First-principles data

Formula, Space group, Method, Remark, Formation energy per atom [eV per atom]
ordered HgAl3.5In0.5Sb4Te, Pm, DFT-PBEsol, -, -0.1
Ba4Pt4Ga6SnPb, P1, DFT-r2SCAN, -, -0.8
tantalum selenide (Ta3Se4), P63/m, PET-OMat-S (machine-learned potential), -, -0.7
Nb-W-Al compound Nb3W3Al2, R32, SCAN, doubtful: it includes the strain energy of another functional's geometry, -0.1
scandium copper silver oxide (Sc4Cu3AgO8), Imm2, SevenNet-0 (machine-learned potential), -, -2.4
manganese germanide (Mn2Ge), P-62m, DFT-PBEsol, -, 0.0
Be3HgTeS3, R3m, MACE-MPA-0 (machine-learned potential), -, -0.5
BaCaCdAsBi, Cmc21, SevenNet-0 (machine-learned potential), -, -0.9
Ca3Nb3Ir6Al2Zn, F222, DFT-PBEsol, -, -0.5
CoPS, P21/c, DFT-r2SCAN, -, -0.6
Sc-Pd-Al compound Sc4Pd2Al, R-3m, DFT-r2SCAN, -, -0.6
Ca-Ag-Ga compound Ca6AgGa5, Cmmm, MACE-MPA-0 (machine-learned potential), -, -0.4
magnesium platinum boride (Mg2Pt6B), Fm-3m, RPA@r2SCAN, -, -0.7
Ni-Cu-Ag-Al compound Ni2CuAg5Al2, Pm, MS-B86bl, doubtful: it includes the strain energy of another functional's geometry, 0.1
InGaB2As3Sb, P1, r2SCAN+D3(BJ), doubtful: it includes the strain energy of another functional's geometry, 0.1
TaMo10, C2/m, DFT-r2SCAN, -, 0.0
Ni-Cu-Al compound NiCu4Al5, P4/mmm, DFT-PBEsol, -, -0.3
β-Li3TaO4, -, DFT-r2SCAN, -, -2.7
barium magnesium zinc germanide (BaMg2Zn2Ge2), R-3m, DFT-r2SCAN, -, -0.3
strontium cadmium oxide (Sr2CdO3), Immm, OFR2, doubtful: it includes the strain energy of another functional's geometry, -2.3
ordered InTe0.5Se0.5, Cm, PBEsol+D3(BJ), doubtful: it includes the strain energy of another functional's geometry, -0.3
magnesium silicide (Mg9Si5), P63/m, rVV10, doubtful: it includes the strain energy of another functional's geometry, -0.1
HfTa2SiGe, Pmc21, DFT-r2SCAN, -, -0.6
magnesium scandium tin oxide (MgSc2SnO6), P-3m1, BLYP, doubtful: it includes the strain energy of another functional's geometry, -2.7
Rh-Ni-Zn compound RhNiZn2, Fm-3m, BLYP, doubtful: it includes the strain energy of another functional's geometry, -0.3
WReS4, Pmmn, r2SCAN+rVV10, -, -0.7
ordered AlAs0.375P0.125Sb0.5, R-3m, DFT-r2SCAN, -, -0.1
Cs2Al2P2S, C2/m, PET-OMAD-S (machine-learned potential), -, -0.8
YScSi3Ge3, C2/m, DFT-HSE06, -, -0.4
Co-Pt compound Co5Pt2, C2/m, DFT-HSE06, doubtful: it includes the strain energy of another functional's geometry, -0.3
Ti5N, C2/c, OFR2, doubtful: it includes the strain energy of another functional's geometry, -0.7
RbNa2Au3BiSb, R3m, DFT-HSE06, -, -0.4